SevenNet-l3i5+D3(BJ) (machine-learned potential) run on Ga4PN3 (P-43m, cubic), at p = 15 GPa finished: softest optical mode frequency at q = 0 (negative if unstable) = 131.0 cm^-1
SCAN run on SnSi3C2Ge2 (Cmm2, orthorhombic), at p = 2.5 GPa finished: calculated bandgap energy = 0.0 eV